rhombohedral EuCaNH (R3m, rhombohedral); r²SCAN; crystallographic density D_x 5.14 g/cm³; energy relative to competing phases 12 meV atom⁻¹; cohesive energy 3.78 eV atom⁻¹